Calculated properties

Crystal  Symmetry  Case  Theory  Remark  Result
(010)-oriented ordered Ba0.75Ca0.25O surface  Amm2  outermost layer half a plane of Ba, subsurface O, from the bulk band edges  HSE  -  electron affinity χ -0.37 eV
(111)-oriented FeSi-type RuSi surface  -  outermost layer Si, subsurface 3 Ru  r²SCAN  -  E_vac − EF 5.00 eV
Mg2Al2S5  P-3m1  N atom occupying a S lattice site (N_S), 2d position, fractional coordinates 1/3, 2/3, 0.39, growth conditions that best promote this defect  r²SCAN+rVV10 with HSE06 band edges  further charges may be stable  formation energy at the VBM for charge state 0 1.98 eV; formation energy at the VBM for charge state -1 2.56 eV
Y2S3  Pnma  interstitial S  r²SCAN with HSE06 band edges  further charges may be stable  ε(2+/0) − Ev 0.75 eV; Ec − ε(2+/0) 0.70 eV